hybrid DFT (HSE06) run on monoclinic Ca₉CdO₁₀ (space group C2/m, #12), lithium at the calcium position, 2a position with (x, y, z) = (0, 0, 0) (remark: further charges may be stable) finished: (0/+) CTL above the VBM = 0.22 eV, (0/+) CTL below the CBM = 4.87 eV, (-/0) CTL above the VBM = 0.66 eV, (-/0) CTL below the CBM = 4.43 eV
r2SCAN with HSE06 band edges run on tetragonal Ga₃Os (space group P4₂/mnm, #136), carbon at the gallium position, 4c site (0, 0.5, 0) finished: (0/+) CTL above the VBM = 1.14 eV, (0/+) CTL below the CBM = 0.01 eV
hybrid DFT (HSE06) run on orthorhombic AsPSiZn (space group I2₁2₁2₁, #24), vacant phosphorus site finished: (0/+) CTL above the VBM = 0.70 eV, (0/+) CTL below the CBM = 1.11 eV, (-/0) CTL above the VBM = 0.98 eV, (-/0) CTL below the CBM = 0.84 eV
DD-RSH-CAM run on monoclinic NOS₂Y₃ (space group C2/m, #12), vacant oxygen site (remark: further charges may be stable) finished: (+/2+) CTL above the VBM = 2.37 eV, (+/2+) CTL below the CBM = 1.44 eV, (0/+) CTL above the VBM = 3.14 eV, (0/+) CTL below the CBM = 0.66 eV
hybrid DFT (HSE06) run on B1 MgO, nitrogen at the oxygen position neighboring a vacant magnesium site (remark: N_O–v_Mg(+3) can rearrange into a lower defect; N_O–v_Mg can rearrange into a lower defect) finished: (+/3+) CTL above the VBM = 1.01 eV, (+/3+) CTL below the CBM = 5.53 eV
DD-RSH-CAM run on orthorhombic As₂Ca₂Mg (space group Cmc2₁, #36), lithium at the magnesium position finished: (-/0) CTL above the VBM = 0.04 eV, (-/0) CTL below the CBM = 2.05 eV
r2SCAN with HSE06 band edges run on orthorhombic Mg₂Se₄Si (space group Pnma, #62), silicon-on-selenium antisite, 8d site (0.17, 0.52, 0.25) (remark: further charges may be stable) finished: (2+/4+) CTL above the VBM = 0.17 eV, (2+/4+) CTL below the CBM = 2.90 eV, (+/2+) CTL above the VBM = 1.11 eV, (+/2+) CTL below the CBM = 1.96 eV, (0/+) CTL above the VBM = 1.43 eV, (0/+) CTL below the CBM = 1.64 eV
r2SCAN with HSE06 band edges run on trigonal AlGaN₂ (space group P3m1, #156), chromium at the gallium position finished: (2+/3+) CTL above the VBM = 0.00 eV, (2+/3+) CTL below the CBM = 4.21 eV, (+/2+) CTL above the VBM = 0.43 eV, (+/2+) CTL below the CBM = 3.78 eV, (0/+) CTL above the VBM = 2.69 eV, (0/+) CTL below the CBM = 1.52 eV